Calculated properties

spin-polarised G0W0 from HSE06 (with r2SCAN+U's spin-orbit coupling added) gives monoclinic Cu2Cd3O5 in C2/c (start: HSE06) a G0W0(HSE06) quasiparticle gap including SOC of 1.44 eV, a conduction band edge spin splitting (HSE06+G0W0 with SOC) of 0.18 eV and an offset of the lowest unoccupied d level above the conduction band edge from HSE06-based G₀W₀ including spin-orbit coupling of 1.75 eV.
DFT (r2SCAN) gives a cubic Co3Si(111) slab in Fm-3m a surface energy per unit area of 2.45 J/m^2.
DFT (r2SCAN) predicts that orthorhombic YMnNi in Imma has a ΔE_f of -0.23 eV/atom.
r2SCAN+rVV10 gives Cu2NiWS5 in Cmcm an atomic volume of 16.9 Å³ per atom.
r2SCAN+U+rVV10 predicts that trigonal MnSnVO6 in P-31c has a ρ_calc of 5.14 g/cm^3 and a ΔE vs. competing phases of 278 meV per atom.
DFT (r2SCAN) gives hexagonal TiNb4S8 in P63/mmc a ΔE_f of -1.43 eV/atom.
r2SCAN+rVV10 predicts that triclinic MnPt2AsF3 in P-1 has a magnetic moment per atom of 0.00 Bohr magnetons per atom.
DFT (r2SCAN) predicts that orthorhombic ScPtSi in Pnma has a shear modulus G of 68 GPa and a Young's modulus of 178 GPa.
r2SCAN+U+rVV10 gives monoclinic FeSn(SeO3)2 in P21 a ρ_calc of 5.23 g/cm^3 and a ΔE vs. competing phases of 250 meV per atom.
DFT (r2SCAN) predicts that tetragonal aluminum tantalate in I41md has a magnetic moment per atom of 0.00 Bohr magnetons per atom.
HSEsol gives triclinic Cu15O12(AsO4)2 in P-1 a calculated energy band gap of 1.99 eV.
DFT (r2SCAN) predicts that orthorhombic Zr2Cr3Ni in Cmcm has a ΔE_f of -0.02 eV/atom.
DFT (r2SCAN) predicts that monoclinic BaVAg6 in Pm has a maximum on-site magnetic moment of 1.47 Bohr magnetons, a J_s of 0.00 T and a magnitude of the spin polarization at the Fermi level of 0.00 %.
DFT (r2SCAN) gives a CuCoO2 delafossite(01-12) slab (without spin polarization) an ionization potential of 4.86 eV.
DFT (r2SCAN) predicts that AgPtAuO2 in P3m1 has a ρ_calc of 11.87 g/cm^3, a ΔE vs. competing phases of 212 meV per atom, a cohesive energy of 3.73 eV/atom and a total density of states (TDOS) at E_F of 0.49 per eV per atom.
DFT (r2SCAN) predicts that triclinic Ba3LaWAs5 in P-1 has an atomic volume of 32.9 Å³ per atom.
r2SCAN+rVV10 predicts that monoclinic Mo2SiO7 in P21/m has a magnetic moment per atom of 0.00 Bohr magnetons per atom.
r2SCAN+U gives tetragonal K2CuCl4 in P42/mnm a maximum on-site magnetic moment of 0.55 Bohr magnetons, a J_s of 0.00 T and an energetic preference for ferromagnetism over the lowest-lying alternative ordering of -6 meV per magnetic atom.
r2SCAN+rVV10 predicts that monoclinic AgMo2AsS3 in Pm has a shear modulus G of 26 GPa and a Young's modulus of 67 GPa.
r2SCAN+rVV10 gives orthorhombic gallium(III) telluride in Imm2 an atomic volume of 31.3 Å³ per atom.
DFT (r2SCAN) gives a triclinic Li4MoO5(-111) slab in P-1 a surface energy per unit area of 0.64 J/m^2.
DFT (r2SCAN) gives an orthorhombic strontium fluoride(111) slab in Amm2 (remark: perhaps lowered by a distortion) a surface energy per unit area of 0.70 J/m^2. Measurements on SrF2 (Fm-3m) find a surface energy of 0.356 J/m² (single crystal, (111) face, cleavage).
hybrid DFT (HSE06) gives tetragonal AgThNTe in P4/nmm a bulk modulus K at the HSE06 level of 76 GPa, a shear modulus calculated with the HSE06 hybrid functional of 42 GPa and a HSE06 Young's modulus of 107 GPa.
r2SCAN+rVV10 predicts that tetragonal BaLaNbO5 in P4/nmm has an atomic volume of 19.3 Å³ per atom.